According to HSE06, an As vacancy near the interface of pseudomorphic In0.5Ga0.5As on InP(001) (9.6 Å into the In0.5Ga0.5As from interface 2, at a site bonded to 2 Ga + 2 In, Fermi level at the VBM of In0.5Ga0.5As, against grey As) (remark: one site in one model; the defect moves or rebonds away from this site; not converged with the cell's size; not checked against measurements) has a formation energy (charge -3) of 5.67 eV.
According to HSE06 ΔSCF on r2SCAN geometries, the (V_{As}–Be_{Ga}) defect complex in CuAu-type In0.5Ga0.5As (In and Ga in alternate (001) planes (the real alloy is mostly random), charge 0, atom: As with 1 Be at 2.21 Å, 1 Ga at 2.46 Å and 2 In at 2.62 Å, 2.2 Å from the defect) (remark: such values missed their lab check; one k-point can split like atoms by about 0.3 eV) has a core-level As 3d binding-energy shift (relative to the perfect crystal) of -0.20 eV.
According to RPBE on r2SCAN geometries, La diffusing by the vacancy mechanism in nickel monoaluminide (Pm-3m, #221) (substitutional on the Al site, paired with an Al vacancy, chemical potentials limited by the elemental phases or spontaneous vacancy formation, competing compounds neglected) (remark: the same calculation in r2SCAN missed its lab check; diffusion in real samples may be far faster) has an activation energy of diffusion with equilibrium vacancies (Ni-rich) of 1.82 eV and an activation energy of diffusion with equilibrium vacancies (Al-rich) of 2.87 eV.
At the r2SCAN on HSE06 geometries level, the point defect S_{O} in zinc monoxide (charge +1, spin 1/2, about C1 symmetry, nucleus: Zn with 3 O at 1.93 to 1.94 Å and 1 S at 2.28 Å, 2.28 Å from the atom with the most spin, the higher in isotropic coupling's size of 2 such) (remark: this charge is never the stable one; not fully relaxed; probably depends on the cell's size; sensitive to the k-mesh) shows a quadrupole coupling eQVzz/h of ⁶⁷Zn of 18.9 MHz and a net spin on the atom (in its Voronoi cell) of 0.016 electrons.
At the HSE06 on r2SCAN geometries level, a Zn atom (bonded to 4 O at 1.87 to 2.14 Å) in amorphous indium gallium zinc oxide with an atomic ratio of In:Ga:Zn = 1:3:6 (no defects, quench #7) (remark: such values missed their lab check; a learned potential made the glass) shows a quadrupole coupling C_Q of ⁶⁷Zn of -31.6 MHz.
At the PBEsol on rescaled r2SCAN geometries level, an excess fluorine atom in a-Ta36Si14N50 (in one cell, at the highest saddle of the easiest endless path, with nearby atoms Si 2.05, Ta 2.23, Ta 2.23, N 2.27, Ta 2.57 Å away, without zero-point energy) (remark: not checked against measurements; a cell of the glass isn't fully settled; the settled glass's own saddles weren't calculated, which makes the barrier unsure; a most stable site has a host atom moved to another place, and a lower one may have been missed; for H in metallic glasses such barriers are mostly above the measured ones; a learned potential made the glass) shows an activation energy of diffusion of 2.16 eV.
At the HSE06 level, the point defect Mg_{Al} in sapphire (aluminum(III) oxide) (total magnetization (μB): 1 for q = 0, 0 for q = -1) (remark: such values missed their lab check) shows an effective phonon energy (charge 0, along the 0/-1 configuration coordinate) of 54 meV, a relaxation energy (charge -1, from the geometry of charge 0) of 1.51 eV, a Huang Rhys factor (charge -1, from the geometry of charge 0) of 21, an effective phonon energy (charge -1, along the 0/-1 configuration coordinate) of 64 meV and an emission width at 0 K (electron capture at charge 0) of 0.81 eV.
At the PBEsol level, NaCl-type AlN with titanium substituting for 8.33% of the cations and carbon for 8.33% of the anions (0 GPa, Al44Ti4C4N44 quasirandom supercell, single configuration) (remark: the same calculation in HSE06 missed its lab check) shows a calculated band gap (counting any defect levels) of 1.2 eV.
At the HSE06-D3(BJ)//r2SCAN+rVV10 level, the etch step (*Si)2(*SiCl)SnCl + Cl2(g) → (*Si)2SnCl2 + *SiCl2 (Cl2 breaking the Sn-Si dimer bond; Sn in place of the reacting Si atom) on Si(100)-(2×1), with one Cl on each dimer atom (1.18 nm² cell) (remark: its k-points omit Γ, so the gap may be too wide) shows a calculated gap of the thin slab with its surface states (before the step) of 1.92 eV, a highest occupied level of the slab (before the step, relative to vacuum) of -6.58 eV and a lowest unoccupied level of the slab (before the step, relative to vacuum) of -4.66 eV.
At the B3LYP-D4/C-PCM level, the initial intermediate in aqueous-phase Si–O bond breaking by HF2⁻ in the Si(OH)2F–OSiH3 cluster model of SiO2 (4 further explicit waters, etchant at 1 mol/L, associative path; at this point: adduct) shows a Si-O distance (bond to the leaving group) of 1.679 Å.
According to HSE06, the (F_{i}–Mg_{In}) defect complex in cubic diindium trioxide (charge -1, spin 1/2, on the In site with 6 O at a mean 2.18 Å, about C1 symmetry, nucleus: F with 2 In at 2.13 to 2.16 Å and 1 O at 2.33 Å, part of the defect, 2.33 Å from the atom with the most spin) (remark: a lower, rearranged state exists) has a net spin on the atom (in its Voronoi cell) of 0.048 electrons, a net s spin on the atom (in its PAW sphere) of 0.001 electrons and a net p spin on the atom (in its PAW sphere) of 0.046 electrons.
At the LDA level, polar orthorhombic (Pca21) ZrO2 with C on 1.56% of the anion sites and compensating vacancies on 1.56% of the O sites (stress-free, Zr32CO62 cell, single domain, axis 1 the long one and 3 along the polarization as counted from fluorite) (remark: not checked against measurements) shows a piezoelectric constant e33 of -1.33 C/m², a piezoelectric constant e31 of -0.66 C/m², a piezoelectric constant e32 of -1.42 C/m², a piezoelectric constant e15 of -0.03 C/m² and a piezoelectric constant e24 of 1.00 C/m².
According to HSE06 on r2SCAN geometries, an O atom (bonded to 2 In and 2 Ga; 3.90 Å from the defect) at an O vacancy holding one H (charge +1; as H on metal; the missing O was bonded to 3 In; nearest metals In at 2.0 Å, In at 2.1 Å, In at 2.3 Å, Zn at 2.8 Å and Ga at 3.3 Å) in amorphous indium gallium zinc oxide with an atomic ratio of In:Ga:Zn = 3:1:1 (remark: such values missed their lab check; a learned potential made the glass; includes a lasting rearrangement of the glass) has a quadrupole coupling C_Q of ¹⁷O of -3.73 MHz.
According to transition-state theory on r2SCAN+rVV10, the reaction TaCl5 → TaCl4* + Cl* (dissociative adsorption) on bare Pt(111) facet (periodic surface cell, 1.07 nm²) (remark: this method missed its lab check on barriers; its electronic state is in doubt) has a log10 of the rate constant of crossing the barrier in s⁻¹ (from the adsorbed state, 100 °C) of 10.5, a log10 of the rate constant of crossing the barrier in s⁻¹ (from the adsorbed state, 200 °C) of 11.1, a log10 of the rate constant of crossing the barrier in s⁻¹ (from the adsorbed state, 300 °C) of 11.5 and a log10 of the rate constant of crossing the barrier in s⁻¹ (from the adsorbed state, 400 °C) of 11.7.
At the r2SCAN ΔSCF level, an In atom (neighbours O at 2.05, 2.11, 2.13, 2.18 and 2.23 Å; nearest metal Zn at 3.22 Å; 2.33 Å from the defect) at an O vacancy (charge +2; the missing O was bonded to 3 In and 1 Ga; nearest metals In at 2.2 Å, In at 2.3 Å, In at 2.5 Å, Ga at 2.6 Å and Ga at 3.1 Å) in amorphous indium gallium zinc oxide with an atomic ratio of In:Ga:Zn = 2:1:3 (remark: not checked against measurements; a learned potential made the glass; without the cell's charged background, about 0.2 eV higher per unit of positive charge) shows a core-level In 3d binding-energy shift (relative to its element's mean in the defect-free film) of 0.11 eV.
At the CCSD(T)//ωB97X-D3(BJ) level, the gas-phase dissociative electron attachment e⁻ + SbCl2(NEtMe) → SbCl(NEtMe)⁻ + Cl (remark: not checked against measurements) shows a thermochemical threshold energy at 0 K of 1.91 eV.
At the HSEsol level, the (In_{Sn}–In_{Sn}) defect complex in rutile tin(IV) oxide (P42/mnm, #136) (lowest formation energy configuration for each q) (remark: the supercell may bias an open shell's anisotropy; not checked against measurements) shows a slope of the formation energy with tensile biaxial strain in the (001) plane (charge 0) of -145 meV/%, a slope of the formation energy with tensile strain under uniaxial stress along [100] (charge 0, minimum over orientations) of -32 meV/% and a slope of the formation energy with tensile strain under uniaxial stress along [100] (charge 0, maximum over orientations) of -26 meV/%.
At the rev-vdW-DF2 level, HfH(NH2)Cp adsorbed on Hf/N-terminated HfN(100) shows a net Bader charge on the adsorbate of -0.33 e, a work function change on adsorption (one adsorbate per 1.03 nm²) of -0.08 eV and a highest harmonic wavenumber of the adsorbate of 3414 cm-1.
At the PBEsol on r2SCAN geometries level, an extra Co atom in amorphous MgSiO3 (mean over cells' lowest sites) (remark: not checked against measurements; a learned potential made the glass) shows a transition level above valence band (+3/+2) of 0.11 eV, a transition level above valence band (+2/+1) of 1.58 eV and a transition level above valence band (+1/-1) of 2.96 eV.
At the HSE06 level, the (Ti_{Al}–Hf_{Al}) defect complex in aluminium nitride (charge -1, spin 3/2, about C1 symmetry, nucleus: Ti with 4 N at 2.07 to 2.18 Å, part of the defect and with the most spin) (remark: not checked against measurements; the ground state is unsure) shows a quadrupole coupling eQVzz/h of ⁴⁷Ti of -22.4 MHz and a field-gradient asymmetry η of 0.87.
At the r2SCAN level, a Ga atom (bonded to 4 O; 2.44 Å from the defect) at interstitial H (charge -1; as a hydroxyl; nearest metals Ga at 2.4 Å, Ga at 2.5 Å, Ga at 2.6 Å, Ga at 2.6 Å and In at 2.8 Å) in non-crystalline In-Ga oxide of metal composition In:Ga = 1:2 (remark: such values missed their lab check; a learned potential made the glass; metals trap two of the electrons, and in HSE06 such forms are almost never as stable as charge +1; includes a lasting rearrangement of the glass) shows a quadrupole coupling C_Q of ⁷¹Ga of 27.6 MHz and a field-gradient asymmetry η of 0.55.
At the r2SCAN level, the (In_{Hf}–Al_{Hf}) defect complex in monoclinic hafnium(IV) oxide (charge -2, atom: O with 1 Al at 1.86 Å, 1 Hf at 2.08 Å and 1 In at 2.16 Å, 1.9 Å from the defect) shows a Bader charge of O (ground state) of -1.41 e and a change in the Bader charge of O (from the perfect crystal) of -0.12 e.
At the r2SCAN+rVV10 level, sphalerite-type AlN with Mg and V occupying 8.33% and 4.17% of the cation sublattice, respectively (0 GPa, Al42Mg4V2N48 quasirandom supercell, single configuration) shows an effective coordination number of N of 3.9 and a mean bond length of N of 1.894 Å.
At the HSE06-D3(BJ)//r2SCAN+rVV10 level, the reaction O-H* + Zr(NMe2)4 → O-Zr(NMe2)3* + HNMe2 (first ligand exchange) on a-SiO2 slab with a surface OH concentration of 4.1 per nm² (slab area 1.45 nm² per cell) (remark: not checked against measurements; one patch of a glass that a learned potential made) shows an adsorption energy before reaction (negative if bound) of -1.18 eV and a reaction energy (from the separated reactants to the separated products, at the best site found) of -2.01 eV.